Computed values

Formula	Symmetry	System	Theory	Remark	Result
MoO2(CH3)Cl(ads) on Mo(111)	-	-	r2SCAN+rVV10//rev-vdW-DF2	the same calculation in rev-vdW-DF2 missed its lab check; some starts fell apart, so it may be short-lived	ΔE_f (vs. Mo(s), CH4(g), HCl(g), H2O(g), H2(g)) -5.24 eV
NH/θ-CuAl2(001) (Al-terminated)	-	-	optB88-vdW//rev-vdW-DF2	the same calculation in rev-vdW-DF2 missed its lab check	energy of formation from NH3(g) and H2(g) -1.46 eV
CCHCHCHCHC adsorbed on Ir(111) with an O precoverage of 5.8 nm⁻²	-	1.03 nm² of surface per periodic cell	optB88-vdW//rev-vdW-DF2	the same calculation in rev-vdW-DF2 missed its lab check on clean surfaces	energy of formation from CH4(g) and H2(g) 6.48 eV; change in adsorption energy relative to the clean surface (positive = weaker binding) 0.95 eV
CCHCHC adsorbed on Rh(111) precovered with 6.0 O per nm²	-	1.01 nm² cell	r2SCAN+rVV10//rev-vdW-DF2	the same calculation in rev-vdW-DF2 missed its lab check on clean surfaces; the slab's lower magnetic state isn't used	energy of formation from CH4(g) and H2(g) 5.16 eV; change in adsorption energy relative to the clean surface (positive = weaker binding) 0.83 eV
Si-terminated MoSi2(10-11) slab (hexagonal bulk structure) with SiCl adsorbed	-	-	r2SCAN+rVV10//rev-vdW-DF2	the same calculation in rev-vdW-DF2 missed its lab check	ΔE_form with SiH4, HCl and H2 gases as the energy reference -1.77 eV
one N atom replacing one O atom in amorphous In-Ga-Zn oxide (In:Ga:Zn atomic ratio 2:2:1)	-	O position with first-shell Ga at 1.86, 1.92 Å and In at 2.17 Å in the undefected host, E_F at the CB minimum, (1/2)N2 and (1/2)O2 as energy references	HSE06 (relaxed in HSE06)	a learned potential made the glass; not checked against measurements, and a related check on crystals missed; one site in one model	E^f (q = +1) 5.81 eV; E^f (q = 0) 4.60 eV; E^f (q = -1) 3.55 eV
Si2Ti	Fddd	V(Ti) (q = 0) center, rich limits from the elemental reference phases or the onset of spontaneous vacancy formation, neglecting secondary compound phases	RPBE on r2SCAN geometries	not checked against measurements	defect formation energy (Ti-rich) 3.81 eV; defect formation energy (Si-rich) 2.26 eV
Al/Co-terminated CoAl(110) with adsorbed Al(CH3)2	-	-	optB88-vdW//rev-vdW-DF2	the same calculation in rev-vdW-DF2 missed its lab check; some starts fell apart, so it may be short-lived	formation energy w.r.t. Al(s) + CH4(g) + H2(g) -0.21 eV
Hf/N-terminated HfN(100) with adsorbed C2H5	-	-	rev-vdW-DF2	this method missed its lab check; the program warned about an electronic state	energy of formation from CH4(g) and H2(g) 0.64 eV
O-site Cl in amorphous Ga-Zn mixed oxide ([Ga]:[Zn] = 1:1)	-	O position with first-shell Ga at 1.83, 1.88 Å and Zn at 1.99 Å in the undefected host, E_F at the CB minimum, (1/2)Cl2 and (1/2)O2 as energy references	HSE06 (relaxed in HSE06)	a learned potential made the glass; not checked against measurements; one site in one model; includes a lasting rearrangement of the glass	E^f (q = +1) 2.69 eV
interstitially incorporated O2 molecule in amorphous-phase InGaZnO4	-	at a site next to a void, relaxing in charge state 0 to triplet O2 with one O–In bond of 2.63 Å and the other O not bonded to any metal, Fermi level at the CBM, relative to O2 gas	r2SCAN meta-GGA	a learned potential made the glass; not checked against measurements, and a related check on crystals missed; without dispersion; one site in one model	E^f (q = 0) 0.21 eV; E^f (q = -1) 0.18 eV; E^f (q = -2) -0.14 eV
Ru(CO)3 on the Al-terminated (100) surface of RuAl	-	-	rev-vdW-DF2	this method missed its lab check	ΔE_form (ref. Ru(s), CH4(g), H2O(g), H2(g)) 3.38 eV
NH2NH adsorbed on Ru(0001) precovered with 1.3 PhEt per nm²	-	1.59 nm² cell, PhEt: ethylbenzene	r2SCAN+rVV10//rev-vdW-DF2	the same calculation in rev-vdW-DF2 missed its lab check on clean surfaces	energy of formation from NH3(g) and H2(g) 0.42 eV
O-site N in amorphous In-Ga mixed oxide ([In]:[Ga] = 2:1)	-	O site, original bond lengths 1.85 Å (Ga), 2.07 Å (In), 2.11 Å (In), Fermi energy at the CBM, relative to ½N2 and ½O2	HSE06 hybrid DFT	a learned potential made the glass; not checked against measurements, and a related check on crystals missed; one site in one model; may include the glass's own relaxation	E^f (q = +1) 5.90 eV; E^f (q = -1) 4.21 eV
molecular N2 at an interstitial site in a-Ga-Zn-O (Ga:Zn atomic ratio 1:5)	-	site adjoining a void, optimized at q = 0 to molecular N2, one N with no M–N bond, the other with a 2.39 Å bond to Zn, ε_F at the CBM, chemical potential from N2 gas	r2SCAN meta-GGA	a learned potential made the glass; not checked against measurements; without dispersion; one site in one model	E^f (q = 0) 0.34 eV
intact N2 molecule in the interstitial space of amorphous In–Ga–Zn oxide (In/Ga/Zn = 3/1/1)	-	site adjoining a void, optimized at q = 0 to molecular N2, one N with no M–N bond, the other with a 2.59 Å bond to In, ε_F at the CBM, chemical potential from N2 gas	HISS	a learned potential made the glass; not checked against measurements; without dispersion; one site in one model	E^f (q = 0) 1.56 eV